| Compound | Symmetry | lab value | Method | Result |
|---|---|---|---|---|
| L12 hafnium trialuminide | - | HfAl3 (I4/mmm): density 6.31 g/cm³ (X-ray) | r2SCAN | volumetric mass density 6.43 g/cm^3; energy relative to competing phases 30 meV/atom; E_coh per atom 4.69 eV atom⁻¹; density of states at the Fermi level 0.41 per eV per atom |
| NaLi3Cl4 | P-43m | - | PBE | volumetric mass density 1.66 g/cm^3; energy relative to competing phases 33 meV/atom; E_coh per atom 3.29 eV atom⁻¹ |